We ran VASP (PBEsol) with Borisov's relation on a polycrystal of Cu + 0.15% Y with 90 nm grains separated by Σ5(310) boundaries and found that its host diffusion activation energy QGB in the covered boundary is 1.83 eV, its in-grain solute concentration cg is 0.025 at%, its E_segr is -2.13 eV and its log10 TTF (hours) is 6.43.
We ran VASP (PBEsol) with Borisov's relation on a polycrystal of Cu + 0.11% Zr with 200 nm grains separated by Σ5(310) boundaries and found that its host diffusion activation energy QGB in the covered boundary is 1.60 eV, its in-grain solute concentration cg is 0.054 at%, its E_segr is -1.75 eV and its log10 TTF (hours) is 6.43.
When a polycrystal of Al + 0.15% Sc with 200 nm grains separated by Σ5(310) boundaries is calculated with VASP (PBEsol) with Borisov's relation, the host diffusion activation energy QGB in the covered boundary is 0.855 eV, the in-grain solute concentration cg is 0.088 at%, the E_segr is -0.634 eV and the log10 TTF (hours) is 1.01.